Si–Ge oxidation reaction between HO₂⁻ and the SiH(GeH₃)(SiH₃)–GeH₃ molecular cluster model of SiGe in aqueous solution, 3 further explicit waters, etchant at 1 mol/L, multistep oxidation
functional: r²SCAN-D4/SMD//B3LYP-D4
remark: this method missed its lab check; the change with temperature is unreliable; ωB97M-V's barriers for Ge and SiGe are far above those from measured etch rates
log10 of the Eyring rate per bond in s⁻¹ (80 °C, 1 mol/L of etchant): 6.0

Al–F bond-breaking reaction of AlF₂(H₂O)₃-F with HF in water, 3 further explicit waters, etchant at 1 mol/L, a path on which the metal first binds the new group
functional: ωB97M-V/C-PCM//B3LYP-D4
remark: this method missed its lab check; the change with temperature is unreliable; ωB97M-V's barriers on metals are below measured ones
log10 of the Eyring rate per bond in s⁻¹ (80 °C, 1 mol/L of etchant): 8.0

Si-Si bond scission by HF(aq) in SiH₂(OH)-Si(SiH₃)(GeH₃)₂ (a molecular model of SiGe), 3 further explicit waters, etchant at 1 mol/L, associative path
functional: ωB97M-V/C-PCM//B3LYP-D4
remark: this method missed its lab check; the change with temperature is unreliable
log10 of the Eyring rate per bond in s⁻¹ (80 °C, 1 mol/L of etchant): 1.2

HF/H₃O⁺ pathway for Si–N cleavage of the SiO_xN_y model cluster Si(OSiH₃)(NH₂)₂-NHSiH₃ in water, 3 further explicit waters, etchant at 1 mol/L, its parts already together, associative path
functional: r²SCAN-D4/SMD//B3LYP-D4
remark: this method missed its lab check; the change with temperature is unreliable; probably overstates the barrier, as another protonated group would leave first; ωB97M-V's Si-N barriers are far below those from measured etch rates
log10 of the Eyring rate per bond in s⁻¹ (80 °C, 1 mol/L of preassociated etchant): 9.5